Simulation summary

ScInGa2O6 [R3] | DFT (PBEsol) (remark: doubtful) | directionally averaged hole effective mass (harmonic mean): 1.951 mₑ
GeO4Si [Cmmm], +1% biaxial strain in the (001) plane | mBJ | directionally averaged hole effective mass (harmonic mean): 1.500 mₑ
HfTi3O8 [Immm], -0.75% uniaxial strain along [010] | r2SCAN meta-GGA | directionally averaged hole effective mass (harmonic mean): 2.341 mₑ
S3Se5Sn4 [Cm], -1% biaxial strain in the (100) plane | DFT-LDA (remark: doubtful) | directionally averaged hole effective mass (harmonic mean): 0.607 mₑ
Li2PbMgAsPO8 [P3] | mBJ (remark: doubtful) | directionally averaged hole effective mass (harmonic mean): 4.359 mₑ
trihafnium tetranitride (Hf3N4) [I-43d] | r²SCAN+rVV10 | directionally averaged hole effective mass (harmonic mean): 1.263 mₑ
Al3As2GaSb2 [Fmm2], -0.8% biaxial strain in the (001) plane | LAK | directionally averaged hole effective mass (harmonic mean): 0.198 mₑ
Ge5Si3 [R3m] | DFT-LDA | directionally averaged hole effective mass (harmonic mean): 0.108 mₑ
magnesium zinc oxide MgZn6O7 [Imm2], +3% biaxial strain in the (001) plane | PBE+D3(BJ) | directionally averaged hole effective mass (harmonic mean): 0.515 mₑ | energy difference ΔE with respect to the unstrained lattice: 4.208 meV/atom | mean in-plane stress (negative in compression): 1.512 GPa
ScGa3N4 [Pm] | DFT-LDA (remark: doubtful) | directionally averaged hole effective mass (harmonic mean): 0.525 mₑ
Al4Cl3N3, free-standing 2D crystal, on the lattice of Ga4N3Cl3 | DFT (PBE) | directionally averaged hole effective mass (harmonic mean): 2.295 mₑ
lead mercury iodide PbHg2I6 [R3m] | DFT-LDA | directionally averaged hole effective mass (harmonic mean): 0.692 mₑ